{"formula": "Mo→Rh substitution (Mo in place of Rh) at the Σ3 (112)[1-10] symmetric tilt GB in CsCl-structure RhAl", "case": "solute concentration at the boundary of 1 atom/0.87 nm²", "xc": "r²SCAN", "remark": "not checked against measurements", "min E_seg vs. substitutional solute in bulk RhAl (E_seg < 0: segregation favored) [eV]": -0.26}